Computed values

Task: estimate the r2SCAN meta-GGA result for In6 Pd3 Sr2 (P-62m).
Answer: quadrupole coupling size (Pd) 77.8 MHz and highest NQR line (Pd) 23.3 MHz

Q: What does r2SCAN meta-GGA give for Ti4CuInC2 (P-6m2)?
A: The log moment slope with log volume is 0.91 and the hydrostatic bulk modulus is 139 GPa.

Q: What does r2SCAN meta-GGA give for Fe2 S2 Tl1 (Cmcm)?
A: The energy above hull is 19 meV/atom, the cohesive energy is 3.94 eV/atom, the density is 6.43 g/cm³ and the formation energy with spin-orbit coupling is -0.442 eV/atom.

Task: estimate the r²SCAN+SOC result for Rb2KFeF6 (Fm-3m).
Answer: orbital moments (spins along a, Fe) 0.008 μB

Task: estimate the r2SCAN meta-GGA result for Au2 Ca2 La1 (P4/mbm).
Answer: mean Bader charge (Ca) 1.35 e, mean Bader charge (La) 0.74 e and mean Bader charge (Au) -1.72 e

Task: estimate the r2SCAN meta-GGA result for Co2As (dicobalt arsenide) (P-62m).
Answer: bulk modulus 167 GPa

Task: estimate the r²SCAN+rVV10 result for Sr1 Te4 Zr1 (Cmcm).
Answer: mean interband ε2 from 800 to 2500 nm 11

Task: estimate the r2SCAN meta-GGA result for Hf2 Pt4 Zn3 (C2/m).
Answer: colour CIELAB (L*) 78, colour CIELAB (a*) 3, colour CIELAB (b*) 6 and colour CIELAB (C*) 7

Task: estimate the r2SCAN meta-GGA result for Zr3Cu4Ge2 (P-62m).
Answer: quadrupole coupling size (Ge) 24.3 MHz and highest NQR line (Ge) 4.06 MHz

Task: estimate the r²SCAN+rVV10 shifted to the HSE06 gap result for K3 Pm3 Se8 Th1 (R-3m) (remark: 4f levels left out).
Answer: calculated onset above band gap 0.40 eV, onset of direct absorption at 10 per μm 3.35 eV, direct absorption at 589 nm 0.00 per μm and efficiency of an ideal solar cell 0.5 μm thick by direct absorption 3.1 %

Task: estimate the r2SCAN meta-GGA result for B7 Hf3 Mn1 (Cmcm).
Answer: volume 9.7 Å³/atom

Task: estimate the r²SCAN+rVV10 result for Dy2 K3 Pm1 Se6 (C2/m).
Answer: electron density of states mass 1.3 m_e, effective density of conduction states at 300 K 3.9e+19 per cm³, distance to the next conduction band 0.37 eV, hole mass 0.70 m_e, hole density of states mass 1.3 m_e and effective density of valence states at 300 K 3.9e+19 per cm³